HSE06-D3(BJ)//r2SCAN+rVV10 gives the reaction Si* + F* + C2H6(g) → Si(C2H5)* + HF(g) at a top Si atom (originally bonded to 3 O and 1 F) on crystalline SiO₂ in the α-cristobalite form, (101) face, with 4.9 F atoms/nm² (periodic surface cell, 1.63 nm² in area) (remark: not checked against measurements) a reaction energy of the ligand's uptake of 1.25 eV. rev-vdW-DF2//r2SCAN+rVV10 predicts that the reaction Zn* + pyridine(g) → Zn(py)* (py = pyridine) at a top Zn atom (originally bonded to 4 Cl) on (100) facet of δ-ZnCl₂ (periodic surface cell, 1.82 nm² in area) (remark: not checked against measurements) has a reaction energy of the ligand's uptake of -0.79 eV. rev-vdW-DF2//r2SCAN+rVV10 gives the reaction Ga(acac)* + F* + Sn(acac)2(g) → Ga(acac)2* + SnF(acac)(g) at a top Ga atom (originally bonded to 3 F and 2 O) on fluorinated β-Ga₂O₃(010) with 11.6×10¹⁴ F/cm² (periodic surface cell, 1.37 nm² in area) (remark: not checked against measurements; a state may be metastable; the surface is metastable, as it has a lower form) a reaction energy of the ligand's uptake of -0.32 eV. ωB97M-V//r2SCAN+rVV10 predicts that the reaction Zr* + pyridine(g) → Zr(py)* (py = pyridine) at a top Zr atom (originally bonded to 6 F) on β-ZrF₄(100) slab (periodic surface cell, 1.54 nm² in area) (remark: not checked against measurements) has a reaction energy of the ligand's uptake of -1.80 eV. HSE06-D3(BJ)//r2SCAN+rVV10 gives the reaction Ni(C2H5)* + Cl* + C2H6(g) → Ni(C2H5)2* + HCl(g) at a top Ni atom (originally bonded to 5 Cl) on NiCl₂(10-14) (periodic surface cell, 1.44 nm² in area) (remark: not checked against measurements; another spin state is close in energy; includes a rearrangement of the surface) a reaction energy of the ligand's uptake of 2.30 eV. r2SCAN+rVV10 gives the reaction AlH* + F* + SiH4(g) → AlH2* + SiH3F(g) at a top Al atom (originally bonded to 5 F) on α-AlF₃ (11-20) (periodic surface cell, 1.39 nm² in area) (remark: not checked against measurements) a reaction energy of the ligand's uptake of 1.23 eV. rev-vdW-DF2//r2SCAN+rVV10 predicts that the reaction Hf* + F* + SiH4(g) → HfH* + SiH3F(g) at a top Hf atom (originally bonded to 6 F) on HfF₄ (amorphous) (periodic surface cell, 1.39 nm² in area) (remark: not checked against measurements; one site of one small amorphous model) has a reaction energy of the ligand's uptake of 1.17 eV. rev-vdW-DF2//r2SCAN+rVV10 gives the reaction Ga(HCOO)* + F* + HCOOH(g) → Ga(HCOO)2* + HF(g) at a top Ga atom (originally bonded to 5 F) on GaF3(01-12) at its fivefold site (2.01 nm² cell) (remark: not checked against measurements; a state may be metastable) a reaction energy of the ligand's uptake of -0.22 eV. r2SCAN+rVV10 gives the reaction HfH3* + F* + H2(g) → HfH4* + HF(g) at a top Hf atom (originally bonded to 5 F and 1 O) on amorphous HfO₂ with 6.7 F/nm² (periodic surface cell, 1.19 nm² in area) (remark: not checked against measurements; one patch of a glass that a learned potential made; the surface is metastable, as it has a lower form) a reaction energy of the ligand's uptake of 2.24 eV. RPBE//r2SCAN+rVV10 predicts that the reaction Ca* + NH3(g) → Ca(NH3)* at a top Ca atom (originally bonded to 7 F) on CaF₂(111) (periodic surface cell, 1.52 nm² in area) (remark: not checked against measurements) has a reaction energy of the ligand's uptake of -0.31 eV. RPBE//r2SCAN+rVV10 predicts that the reaction AlI2* + F* + SiI4(g) → AlI3* + SiFI3(g) at a top Al atom (originally bonded to 3 F and 3 O) on fluorinated α-Al2O3(0001), with 10.2 F per nm² (in a rebuilt form of the surface, 1.37 nm² cell) (remark: not checked against measurements; a state may be metastable; the starting site has a lower form; the surface has many rebuilt forms, and lower ones may exist) has a reaction energy of the ligand's uptake of 1.04 eV. r2SCAN+rVV10 gives the reaction Y* + F* + Sn(acac)2(g) → Y(acac)* + SnF(acac)(g) at a top Y atom (originally bonded to 3 O and 3 F) on fluorinated bixbyite Y₂O₃(111), F areal density 3.1 × 10¹⁴ cm⁻² (periodic surface cell, 1.94 nm² in area) (remark: not checked against measurements; a state may be metastable) a reaction energy of the ligand's uptake of 0.06 eV. rev-vdW-DF2//r2SCAN+rVV10 gives the reaction Cu* + pyridine(g) → Cu(py)* (py = pyridine) at a top Cu atom (originally bonded to 4 Cl) on CuCl₂(001) (periodic surface cell, 1.67 nm² in area) (remark: not checked against measurements; a lower magnetic state may exist; a state may be metastable; its electronic state is in doubt) a reaction energy of the ligand's uptake of -0.33 eV. RPBE//r2SCAN+rVV10 gives the reaction Zn* + F* + HCl(g) → ZnCl* + HF(g) at the added Zn atom (originally bonded to 5 F) on ZnF2(110) with one added ZnF2 unit (1.65 nm² cell) (remark: not checked against measurements) a reaction energy of the ligand's uptake of -0.33 eV. HSE06-D3(BJ)//r2SCAN+rVV10 predicts that the reaction Ti* + Hacnac(g) → Ti(acnac)* + H* (on O) (acnac = 4-iminopent-2-en-2-olate) at a top Ti atom (originally bonded to 5 O) on bare rutile TiO2(110) (1.15 nm² cell) (remark: not checked against measurements; a state may be metastable; sensitive to the slab's thickness) has a reaction energy of the ligand's uptake of -1.96 eV. HSE06-D3(BJ)//r2SCAN+rVV10 predicts that the reaction Hf(CO)* + CO(g) → Hf(CO)2* at a top Hf atom (originally bonded to already come out onto the surface, 6.3 Å from its site, and has 6 F) on fluorinated (-111) facet of m-HfO₂ carrying 18.3 F per square nanometre (with surface reconstruction, 1.31 nm² surface cell) (remark: not checked against measurements; a state may be metastable; the surface has many rebuilt forms, and lower ones may exist; the surface is metastable, as it has a lower form) has a reaction energy of the ligand's uptake of -0.51 eV.